DFT results

Formula; System; Theory; Remark; IP [eV]
magnesium manganese oxide (MgMn2O8); W at the Mn position (W_Mn) in a sheet, substitution level 1/6; HISS; doubtful; 9.57